{"formula": "Rb2Zn5As4", "sg": "Cmcm", "xc": "DFT-r2SCAN", "max. principal κL (300 K, BTE, r2SCAN) [W m⁻¹ K⁻¹]": 1.64}
{"formula": "Li3CrV2O6", "sg": "C2/m", "xc": "r²SCAN+U", "formation enthalpy [eV/atom]": -2.5}
{"formula": "KTa2Te4", "sg": "C2/m", "xc": "r²SCAN, from the optical spectrum", "conduction-electron plasma energy [eV]": 1.67}
{"formula": "orthorhombic Y2W3O12", "xc": "DFT-HSE06", "formation enthalpy [eV/atom]": -2.7, "measured": "formation enthalpy -4740 kJ/mol"}
{"formula": "Sc2SeS2", "sg": "Immm", "xc": "r²SCAN's bands fitted to HSE06's (with spin-orbit coupling)", "band gap used in the calculation (HSE06 with spin-orbit coupling) [eV]": 2.08}
{"formula": "Hf6FeGa2", "sg": "P-62m", "xc": "r²SCAN, from the optical spectrum", "conduction-electron plasma energy [eV]": 3.22}
{"formula": "BaPdGe2", "sg": "Pmmn", "case": "(001) surface", "xc": "DFT-r2SCAN", "electron work function [eV]": 1.6}
{"formula": "MgAg3Sn", "sg": "P21/m", "xc": "DFT-r2SCAN", "magnetization M [Bohr magnetons per atom]": 0.0}
{"formula": "SnSb2Te4", "sg": "R-3m", "xc": "DFT-HSE06", "calculated lowest direct bandgap [eV]": 0.25}
{"formula": "Fe2O(PO4)", "sg": "C2/c", "xc": "r²SCAN+U", "formation enthalpy [eV/atom]": -2.1}
{"formula": "MgSnO3", "sg": "R3c", "case": "gap: G0W0", "xc": "the Bethe-Salpeter equation (on r²SCAN's bands)", "BSE-calculated electron–hole binding energy of the lowest-lying spin-singlet exciton [eV]": 0.327, "energy offset ΔE of the lowest optically bright exciton from the lowest singlet state [meV]": 0.000, "offset above S1 of the lowest singlet exciton that is not optically dark [meV]": 0.000, "total oscillator strength f_tot of the first bright exciton [per nm³]": 0.51, "first bright exciton's oscillator strength in its most strongly absorbed polarisation [per nm³]": 0.8}
{"formula": "HfGeO4", "sg": "I4_1/a", "xc": "G0W0 with the Bethe-Salpeter equation (from r²SCAN)", "remark": "estimated for the indirect exciton, with the direct one at 6.45 eV", "calculated optical bandgap at the G0W0/BSE level [eV]": 6.32}
{"formula": "MgZn3O4", "sg": "R3m", "xc": "DFT-r2SCAN", "volume [Å³/atom]": 12}
{"formula": "Hf2Ni2Rh4B", "sg": "I4/mmm", "xc": "r²SCAN, at 300 K with vibrations", "equilibrium volume at 300 K (r2SCAN + phonons) [Å³/atom]": 13.57}
{"formula": "HfZr5N4", "sg": "C2/m", "xc": "Ziman's formula (on r²SCAN's electron-phonon coupling, with PBEsol's spin-orbit correction)", "(1/ρ)(dρ/dT) of the phonon-limited resistivity at 300 K in r2SCAN with any SOC correction [% per K]": 0.408}
{"formula": "Th6Mn23-type Y6Fe23", "xc": "DFT-r2SCAN", "formation enthalpy [eV/atom]": 0.0}